Simulation summary

rock-salt AgF [Fm-3m], r2SCAN structure by r2SCAN with spin–orbit coupling (remark: its Fermi surface is small, so slight doping could change this greatly; it has a gap, or nearly one, in some functional, so may be no metal; the lattice has imaginary phonons at 295 K in one or more functionals) → average Fermi velocity 2.40 ×10⁵ m/s